Computed values

| Crystal | Space group | System | Theory | Remark | Result |
|---|---|---|---|---|---|
| amorphous gallium-zinc oxide (5:1 Ga:Zn) | - | O atom (neighbours Ga at 1.85 Å (which has 4 O), Ga at 1.85 Å (4 O), Ga at 1.89 Å (5 O)), quenched sample no. 8, free of defects, convolved with a 1 eV broadening function, energies calibrated on the observed peak of ZnO | r2SCAN with a full core hole | not checked against measurements; a learned potential made the glass | O K-edge XAS peak cross-section (1st of 3 peaks) 1.33 Mb; σ_abs at O K-edge peak 2 of 3 1.03 Mb; σ_peak (O K-edge XAS, peak 3 of 3) 0.48 Mb |
| amorphous In-Ga oxide (In:Ga = 2:1) | - | In atom (bonded to 5 O; 3.89 Å from the defect) at an O vacancy (charge +2; the missing O was bonded to 2 In and 1 Ga; nearest metals Ga at 2.0 Å, In at 2.2 Å, In at 2.6 Å, In at 3.0 Å and Ga at 3.4 Å) | DFT (r2SCAN) | such values missed their lab check, which had only other elements; a learned potential made the glass | nuclear quadrupole interaction constant C_Q(¹¹⁵In) -148 MHz; quadrupolar asymmetry parameter η_Q 0.54 |
| gallium nitride | - | F_i–Li_Ga complex, spin magnetic moments of 1 and 0 μB in charge states 0 and -1, respectively | HISS + one-dimensional multiphonon theory with HSE06 coupling | the same atoms are lower as another defect; such values missed their lab check badly, and real capture can be far faster | electron trapping cross-section at 300 K, direct multiphonon mechanism, trap charge 0 before capture 4.8e-24 cm² |
| ScAl | Pm-3m | Hf on Al's site | RPBE on r2SCAN geometries | not checked against measurements | defect formation energy of dissolved Hf, chemical potentials fixed by bulk Hf and bulk Al 0.76 eV |
| vacuum-separated ZrO2 (101) slab containing 6 cation planes and constructed from the tetragonal structure (space group P42/nmc) | - | orientation given for a 3.6 × 3.6 × 5.2 Å bulk cell, uncapped, zinc doping in the outermost cation plane, 1 Zn in place of Zr with 1 oxygen vacancy per 45 Å² cell | r2SCAN+rVV10 | not checked against measurements; the doped film is only metastable | mean Zn ECoN 3.5; mean distance from Zn to its bonded neighbours 1.981 Å; mean Zn Bader charge 1.33 e; nearest oxygen vacancy–zinc distance 2.33 Å; avg. bond-vector change (far from dopants) 0.02 Å |
| Ge(100)(2×1) with 0.5 ML OH and 0.5 ML H paired on each dimer, with OH confined to one side of the row | - | surface Ge atom (bonded to O and 2 Ge, and to O of the adsorbate; 1.6 Å below the adsorbate-free surface's top heavy atom) beside reacted O2 (inserted into a surface Ge-Ge bond), adsorbed at a surface density of 0.78 × 10¹⁴ per cm² | HSE06 ΔSCF on r2SCAN+rVV10 geometries | a 3p hole stands in for the 3d one; other products may be lower | Ge 3d5/2 core-level binding energy (CLBE, from the surface's pre-adsorption vacuum level, aligned to one measured peak) 34.95 eV; Ge 3d5/2 BE shift from the substrate signal 0.99 eV |
| AlI3* → AlI2* + I* on Al/Rh-terminated RhAl(110) with 3.0 preadsorbed PF3 per nm² | - | simulation cell of 1.01 nm² in the surface plane | r2SCAN+rVV10//rev-vdW-DF2 | the same calculation in rev-vdW-DF2 missed its lab check on clean surfaces' barriers; a bond is so stretched that an adsorbate may be little more than its pieces; an adsorbed state may be short-lived; it may split as it lands; the layer rearranges into a higher form than its reference, and a lower one may exist; no saddle, as the path falls straight to the products | energy barrier of the proposed pathway from the adsorbed reactant 0.19 eV |
| 3C-silicon carbide | - | Fe_Si defect, 3C polytype, charge +2, spin 1, about Td symmetry, nucleus: Si with 4 C at 1.87 to 1.92 Å, 3.11 Å from the atom with the most spin, mean of 12 alike | hybrid DFT (HSE06) | may be spin-contaminated | net unpaired spin inside the atomic Voronoi polyhedron 0.011 electrons; net s-electron spin within the atom's projector augmented-wave sphere 0.003 electrons; p-orbital spin population in the atom's PAW sphere 0.007 electrons; N_d↑ − N_d↓ in the atom's PAW sphere -0.002 electrons |
| atomic H adsorbed on Mo(321) precovered with 7.2 Br per nm² | - | 1.11 nm² cell | optB88-vdW//rev-vdW-DF2 | the same calculation in rev-vdW-DF2 missed its lab check on clean surfaces | formation energy relative to H2(g) -0.71 eV; change in adsorption energy relative to the clean surface (positive = weaker binding) 0.04 eV |
| gas-phase dissociative electron attachment e⁻ + ScCp2H → ScCp2 + H⁻ | - | - | PBE0-D3(BJ)//ωB97X-D3(BJ) | not checked against measurements | thermochemical threshold E_th(0 K) 2.13 eV |
| AlMe2(OiPr) adsorbed on fluorinated bixbyite In2O3(111), with 3.4 bridging F per nm² | - | coverage 0.56 per nm², intact | r2SCAN+rVV10 | not checked against measurements; counts from the monomer, though the vapour can be largely dimers; at best metastable, as a reacted form is lower in r2SCAN+rVV10 | energy of adsorption, negative when adsorption is favorable -2.95 eV |
| Mg diffusion along the Σ3 (111)[1-10] symmetric tilt grain boundary in fcc Cu | - | - | RPBE | the same calculation in r2SCAN missed its lab check | activation energy Q for diffusion parallel to [1-10], incl. any defect formation 1.51 eV; activation energy Q for diffusion parallel to [11-2], incl. any defect formation 1.51 eV; change in diffusion activation energy from bulk to boundary (direction of lowest activation energy) -0.04 eV; lowest grain-boundary diffusion activation energy relative to bulk, including the segregation energy -0.04 eV |